First-principles data

1. reaction AlH(N(CH3)2)2* → Al(N(CH3)2)2* + H* on Al/Ni-terminated NiAl(110): optB88-vdW//rev-vdW-DF2 (remark: the same calculation in rev-vdW-DF2 missed its lab check) activation energy from the adsorbed reactant 0.23 eV, TS energy vs. gas-phase reactant -2.42 eV
2. the reaction BH2OC(CH3)(CHC(CH3)(O))* → acac* + BH2* on Rh(111), acac: acetylacetonate: optB88-vdW//rev-vdW-DF2 (remark: the same calculation in rev-vdW-DF2 missed its lab check) activation energy from the adsorbed reactant 0.51 eV, TS energy vs. gas-phase reactant -1.11 eV
3. decomposition of surface-bound MoO(OH)Br2 to surface-bound MoO2Br2 and hydrogen adatom on Mo(110): r2SCAN+rVV10//rev-vdW-DF2 (remark: the same calculation in rev-vdW-DF2 missed its lab check) activation energy from the adsorbed reactant 0.53 eV
4. cleavage of a bond to I in SiI2N(C(CH3)(NCH3))(CH3)* forming SiIN(C(CH3)(NCH3))(CH3)* and I* on δ-Ni2Si(100) with Ni termination (lattice constants b < a < c): r2SCAN+rVV10//rev-vdW-DF2 (remark: the same calculation in rev-vdW-DF2 missed its lab check) activation energy from the adsorbed reactant 0.09 eV
5. I transfer from adsorbed Al(N(CH3)2)3I to the Al-terminated θ-CuAl2(001) surface (leaving adsorbed Al(N(CH3)2)3): optB88-vdW//rev-vdW-DF2 (remark: the same calculation in rev-vdW-DF2 missed its lab check) activation energy from the adsorbed reactant 0.83 eV
6. cyclo[CCCHCHCH]* → CHCHCHCC* on the Ni/Si-terminated (111) surface of NiSi: rev-vdW-DF2 (remark: this method missed its lab check; the surface itself rearranges) activation energy from the adsorbed reactant 2.16 eV
7. splitting of surface-bound C2H2 into 2 surface-bound CH fragments on iridium(111) with a pre-existing zinc coverage of 15.5 atoms per nm², periodic surface cell of 1.03 square nanometres: RPBE//rev-vdW-DF2 (remark: the saddle has no imaginary mode on a rigid slab) activation energy from the adsorbed reactant 2.30 eV, reverse barrier height, E_b,rev, from products at infinite separation on the surface 0.42 eV, TS energy vs. gas-phase reactant 2.23 eV
8. the reaction CH3O* → CH3* + O* on Si-terminated PtSi(011) (axes b < a < c): r2SCAN+rVV10//rev-vdW-DF2 (remark: the same calculation in rev-vdW-DF2 missed its lab check) activation energy from the adsorbed reactant 2.30 eV
9. the reaction (CH3)2NNH2* → N(CH3)2* + NH2* on N/Ti-terminated TiN(100): rev-vdW-DF2 (remark: this method missed its lab check) activation energy from the adsorbed reactant 0.41 eV, TS energy vs. gas-phase reactant -0.74 eV
10. the reaction CoH(PF3)* → CoH* + PF3* on Si-terminated CoSi2(111): rev-vdW-DF2 (remark: this method missed its lab check; the barrier may be too low, as DFT didn't follow the whole path) activation energy from the adsorbed reactant 1.51 eV
11. BBB* → B2* + B* on Co/Si-terminated CoSi(100): RPBE//rev-vdW-DF2 (remark: the surface itself rearranges; an adsorbed atom has sunk below the surface; the saddle has no imaginary mode on a rigid slab) activation energy from the adsorbed reactant 1.07 eV
12. the reaction SiCH3* → CH3* + Si* on Ru(0001): optB88-vdW//rev-vdW-DF2 (remark: the same calculation in rev-vdW-DF2 missed its lab check) activation energy from the adsorbed reactant 1.15 eV